1. carbon (C) in #227, Al interstitial defect (Alᵢ), q = +2, spin S = 1/2: HSE06 (remark: from a small supercell, whose images affect the defect strongly) distance between Al and its nearest C neighbour 1.69 Å, k_stretch(Al–C) for the nearest C 34.4 eV/Å², distance between Al and its 2nd closest neighboring C atom 1.72 Å, bond-stretching force constant between aluminum and its 2nd closest carbon atom 31.8 eV/Å², Al–C distance (3rd to 4th nearest C atoms) 1.78 Å, radial force constant per pair for the 3rd to 4th shortest Al–C distances 23.5 eV/Å²